Task: estimate the r2SCAN meta-GGA result for LaCN<sub>2</sub>F (P2<sub>1</sub>/m).
Answer: second-order elastic constant C<sub>11</sub> 176 GPa, second-order elastic constant C<sub>12</sub> 80.2 GPa, second-order elastic constant C<sub>13</sub> 70.8 GPa, second-order elastic constant C<sub>22</sub> 154 GPa, second-order elastic constant C<sub>23</sub> 66.1 GPa and second-order elastic constant C<sub>33</sub> 134 GPa

Q: What does r2SCAN meta-GGA give for ZrSc<sub>3</sub>N<sub>3</sub> (I-43m)?
A: The second-order elastic constant C<sub>11</sub> is 293 GPa, the second-order elastic constant C<sub>12</sub> is 101 GPa and the second-order elastic constant C<sub>44</sub> is 129 GPa.

Q: What does r2SCAN meta-GGA give for Al<sub>4</sub>Ru<sub>5</sub>Mn (P4/mmm)?
A: The second-order elastic constant C<sub>11</sub> is 350 GPa, the second-order elastic constant C<sub>12</sub> is 153 GPa, the second-order elastic constant C<sub>13</sub> is 152 GPa, the second-order elastic constant C<sub>33</sub> is 350 GPa, the second-order elastic constant C<sub>44</sub> is 142 GPa and the second-order elastic constant C<sub>66</sub> is 144 GPa.

Q: What does r2SCAN meta-GGA give for MoBa<sub>2</sub>N<sub>3</sub> (P-1)?
A: The second-order elastic constant C<sub>45</sub> is -0.5 GPa, the second-order elastic constant C<sub>46</sub> is -0.4 GPa and the second-order elastic constant C<sub>56</sub> is -4.1 GPa.